Formula, Symmetry, Case, Functional, Computed lowest direct band-gap energy E_dir [eV], measured
InGaS2, No. 156, -, PBE+D2, 0.995, -
Sn5Ge3O8, No. 8, P = 1 GPa, HSE06@PBE, 2.539, -
CdSn3O4, No. 8, -, PBE, 0.973, -
cubic perovskite BaTiO3, -, under biaxial strain of -0.8% in the (001) plane, GW (G0W0 from PBEsol), 3.308, "unstrained BaTiO3 (Pm-3m): band gap = 3.41 eV (thermal gap from high-temperature equilibrium conductivity (above 600 C), conductivity minimum vs PO2)"
Mo2S3Se, -, "sheet, +1% biaxial strain in its plane", vdW-DF-cx, 1.620, -
W3MoSe4Te4, No. 25, -3% [001] uniaxial strain, PBE+D3(BJ), 0.854, -
Ge3SiO8, No. 3, under biaxial strain of -2.25% in the (100) plane, PBEsol, 3.049, -
YIn2AlN4, No. 139, -, HSE06, 1.555, -
InScO3, No. 194, -, r2SCAN0, 5.098, -
Li2SnN2, No. 164, "+2.25% shear, axes [0001] and [1-100]", PBE0, 4.144, -
InScNP, No. 156, under biaxial strain of +0.75% in the (0001) plane, HSE06, 1.764, -
rock-salt ScN, Fm-3m, -1.5% biaxial strain in the (001) plane, B3LYP, 2.342, "unstrained ScN (rock-salt, Fm-3m): smallest direct gap = 2.1 eV"